Simulation summary

formula, space group, case, theory, remark, bulk modulus B0 [GPa]
Mg6Mo, Fm-3m, -, r2SCAN, -, 53
Cr4AuGeC2, P-6m2, -, SevenNet-0 (machine-learned potential), -, 209
Rh2B3, P63/mmc, -, HSE06, -, 283
CoVGe, P4/nmm, -, PBEsol, -, 169
KLi2LaBi2, P-3m1, -, r2SCAN, -, 24
Pd2Mn, Cmcm, cell parameters taken from MnFe2, PBEsol, -, 777
K2CsCl3, P-3m1, -, r2SCAN, -, 17
Sc2V3Cu, R-3m, -, PET-OMat-S (machine-learned potential), -, 91
As2S2Se, Pnnm, -, PBEsol, -, 30
RhKS2, R3m, -, PBEsol, -, 72
FeWSe4, P2/c, -, PET-OMat-S (machine-learned potential), -, 92
CaY3Al8, R3m, -, MACE-MPA-0 (machine-learned potential), -, 69
IrCu2Mn3Si6, C2/m, -, SevenNet-0 (machine-learned potential), -, 180
SnAg2Cl6, R-3, -, rev-vdW-DF2, -, 19
V5Al, C2/m, on the lattice of Cr5Al, PET-OMat-S (machine-learned potential), -, 271
AgNi2Mo, P4/mmm, -, PET-OMat-S (machine-learned potential), -, 156
AlScSi2, P-3m1, -, r2SCAN, -, 88
HgZnRu2Sc8, I4/mmm, -, PET-OMat-S (machine-learned potential), -, 70
CoPtZrHf, F-43m, -, PBEsol, -, 171
CoAu7, Fm-3m, -, EAM (force field), not the ground state, 175
LuNaTe2, P63/mmc, -, PBEsol, -, 33
Ga3Co4Cr, P4/mmm, -, PET-OMat-S (machine-learned potential), -, 177
Al2Ag3Sr, P6/mmm, -, SevenNet-0 (machine-learned potential), -, 60
Nb3CAs, Cmcm, -, r2SCAN, -, 205